At the DFT (PBEsol) level, the band of the rock of CH3 bonded to Si (the highest in wavenumber of 3 such; 3 modes per cell) at the reacting site after the step N-H* + SiMe3(NMe2) → N-SiMe3* + HNMe2 on Si(100)-(2×1), with one NH2 and one H on each dimer, and every NH2 on the same side of the row (1.2 nm² cell) (remark: not checked against measurements; the product may have lower forms; rough, from few k-points) shows an absolute IR intensity A per cell (E ∥ surface, both directions summed) of 410 km/mol.
At the DFT (PBEsol) level, the band of the skeletal bend at Si bonded to C and three O (the higher in wavenumber of 2 such; one mode per cell) at the reacting site after the step O-H* + SiPh(OMe)3 → O-SiPh(OMe)2* + MeOH on amorphous SiO2 with a surface OH density of 4.1 nm⁻² (A_cell = 1.5 nm²) (remark: not checked against measurements; one small patch, and a learned potential made the glass; the product may have lower forms; less sure, as it couples to atoms that were held; rough, from few k-points) shows an absolute IR intensity A per cell (E ∥ surface, both directions summed) of 320 km/mol.